First-principles data

Mn3GaH (space group P4mm, no. 99)
functional: r2SCAN, from the Fermi surface
average plasma frequency ω_p: 2.24 eV

La2NiGa10 (space group I4/mmm, no. 139)
functional: PBEsol, Reuss's bound at 300 K
PBEsol Reuss bulk modulus K_R at 300 K: 77.7 GPa

Ta6AuIn (space group Pm-3, no. 200)
functional: DFT (r2SCAN)
V/N: 18 Å^3/atom

Ca4Cu3In2P5 (space group P-6m2, no. 187)
functional: hybrid DFT (HSE06)
theoretical energy gap: 0.7 eV

Bi2HgSnF5 (space group P-1, no. 2)
functional: DFT (r2SCAN)
formation enthalpy: -1.9 eV atom⁻¹

Li4ZnP2 (space group R3m, no. 160)
functional: PBEsol, at 300 K with vibrations
vibrationally corrected PBEsol equilibrium volume at 300 K: 14.25 Å^3/atom

Nb2GeB2 (space group Cmmm, no. 65)
functional: a learned potential, on a structure that the potential relaxed and DFT didn't
equilibrium volume V_0 from ML force field relaxation only (no DFT relaxation): 11.97 Å^3/atom
formation energy from a machine-learning potential on its own relaxed structure without DFT relaxation: -0.463 eV atom⁻¹
MLIP energy above competing phases (MLIP-relaxed structure, no DFT relaxation): 241 meV per atom

Na4CdP2 (space group R-3m, no. 166)
functional: r2SCAN+rVV10 with independent particles and HSE06's gap, where absorption reaches 1 per μm
remark: by direct transitions alone, 0.54 eV above the indirect gap
photon energy at α = 1 × 10⁴ cm⁻¹: 2.00 eV

Lu4Nb2O11 (space group P2, no. 3)
functional: DFT (r2SCAN)
V/N: 13 Å^3/atom

LaThBeSi3 (space group Imm2, no. 44)
functional: r2SCAN+rVV10
formation enthalpy: -0.7 eV atom⁻¹

LiAlS2 (space group Pna21, no. 33)
functional: DFT (r2SCAN)
ρ_calc: 2.05 g cm⁻³
energy above the convex hull of competing phases: -89 meV per atom
cohesive energy E_c: 4.24 eV atom⁻¹

(H3O)Ge2HBr2 (space group R3m)
functional: r2SCAN+rVV10
magnetic moment per atom: 0.0 μB/atom

MgHfF6 (space group R-3, no. 148)
functional: hybrid DFT (HSE06)
theoretical energy gap: 9.9 eV

NaAsF6 (space group Fm-3m, no. 225)
functional: DFT (r2SCAN)
static dielectric constant ε_0: 3

RbNaPbO3 (space group C2/c, no. 15)
functional: r2SCAN+rVV10
ρ_calc: 5.95 g cm⁻³
energy above the convex hull of competing phases: 36 meV per atom
cohesive energy E_c: 3.70 eV atom⁻¹

KPtB (space group Cmce, no. 64)
functional: DFT (r2SCAN)
CIELAB a* − b*: -15

NaTi3N4 (space group R-3m, no. 166)
functional: DFT (PBEsol)
ρ(300 K) for 8 nm × 8 nm wire: 156.6 μΩ cm

ordered Hg0.5Zn0.5Se (space group P-4m2, no. 115)
functional: DFT (r2SCAN)
electronic part of the relative permittivity at the r²SCAN level: 9.15

SrTe3 (space group Pm-3n, no. 223)
functional: r2SCAN+rVV10
remark: the magnetic order is undecided
magnetic moment per atom: 0.0 μB/atom

GaSeBr (space group P3m1, no. 156)
functional: r2SCAN with spin-orbit coupling
VBM spin splitting (r2SCAN): 0.000 meV
valence-band-edge Rashba constant calculated with r²SCAN: 0.00 eV Å
CBM spin splitting (r2SCAN): 6 meV
Rashba parameter at the conduction band minimum (r2SCAN): 0.37 eV Å
proportion of conduction band edge spin polarization along one axis, r2SCAN meta-GGA: 50 %

PaOs2 (space group Fd-3m, no. 227)
functional: DFT (r2SCAN)
Fermi velocity: 2.24 10⁵ m/s

NaInTe (space group Cmcm, no. 63)
functional: r2SCAN+rVV10, harmonic
RMS displacement of Na along one axis at 298 K (r2SCAN+rVV10): 0.190 Å

CaAu2Ge2 (space group I4/mmm)
functional: r2SCAN, from the optical spectrum
intraband plasma frequency: 5.86 eV

LaRh3Al2 (space group P6/mmm, no. 191)
functional: DFT (PBE)
formation enthalpy: -0.9 eV atom⁻¹